First-principles data

Crystal	System	Functional	Remark	Result
Si(100)-(2×1) surface with one NH2 and one H per dimer (all NH2 on the same side of the dimer row)	etch step (*Si)2(*SiH)Si(NH2) + H2O(g) + H2O(g) → (*Si)(*SiH)Si(NH2)(OH) + *SiH + H2O(g) (H2O breaking the Si-Si back bond, with a second H2O as the proton's relay), 1.18 nm² slab model	rev-vdW-DF2//r²SCAN+rVV10	r2SCAN+rVV10 missed its lab check on barriers	activation barrier (from the adsorbed state) 1.77 eV; transition-state energy (relative to the separated reactants) 0.67 eV; reverse barrier (from the adsorbed products) 1.45 eV
hydroxylated α-cristobalite SiO2(101) with 4.9 single silanols per nm²	reaction In-O-H* + HfCl4 → In-O-HfCl3* + HCl (next cycle's ligand exchange; following O-H* + InMe3 → O-InMe2* + CH4 and then O-InMe2* + H2O → O-InMe(OH)* + CH4 and then O-InMe(OH)* + H2O → O-In(OH)2* + CH4; the grafted In is bonded to one O and one OH of the surface), lateral cell area of 1.63 nm²	RPBE//r²SCAN+rVV10	r2SCAN+rVV10 missed its lab check on barriers	activation barrier (from the adsorbed state) 1.15 eV; transition-state energy (relative to the separated reactants) 0.46 eV; reverse barrier (from the adsorbed products) 0.03 eV; overall barrier (largest rise from any state to a later one, desorption included) 1.15 eV